First-principles data

At the SevenNet-0 (machine-learned potential) level, the point defect Al_Mn (q = 0) in AlPtCoMn [F-43m] (32-atom supercell, referenced to the pure elements) shows a defect formation enthalpy ΔHf of -0.90 eV.
At the HSE06 level, a CoYb3(100) slab [Pnma] (film 7.1 angstroms in thickness) shows a DOS within ~0.2 eV of EF of 0.585 states/eV per atom.
According to PET-OMat-S (machine-learned potential), CuAgBa2 [R3m] has a GH of 6.75 GPa, an aggregate Young's modulus Y (VRH) of 16.51 GPa, an elastic tensor component C11 of 38.94 GPa, an elastic tensor component C12 of 15.32 GPa, an elastic tensor component C13 of 2.03 GPa and an elastic tensor component C33 of 6.87 GPa.
According to r²SCAN, the point defect Cr_Nb (4-fold site) in Nb5Si3 [Fmmm] (on 1 of 20 sublattice sites) has a lattice constant a of 9.250 Å, a lattice parameter b of 9.257 Å, a lattice parameter c of 11.91 Å, an average distance from the dopant site to its 4 nearest neighbors of 2.492 Å and a ΔV/V (per-atom volumes) of -1.033 %.